First-principles data

Formula  Space group  Functional  Result
Ac5Bi2O10Cl  C2/m  r2SCAN meta-GGA  effective mass of holes at an angle of 7° to [10−1] 1.5 mₑ; b-axis hole mass m_h,b 4.6 mₑ; effective mass of holes at an angle of 14° to [101] 6.4 mₑ
orthorhombic (NH4)2V(NH3)Cl5  Pnma, no. 62  r2SCAN+U+rVV10  hole effective mass along the c axis 39 mₑ; m*_h,a 49 mₑ
trigonal Cd3PCl3  P-3m1, no. 164  r2SCAN+rVV10  m* of holes parallel to the (001) plane 16 mₑ
monoclinic K4CuAuSb2  C2/m, no. 12  r2SCAN+rVV10  hole eff. mass (6° from c) 1.6 mₑ; hole effective mass m_h* at 6° from the (100) normal 1.9 mₑ; b-axis hole mass m_h,b 2.1 mₑ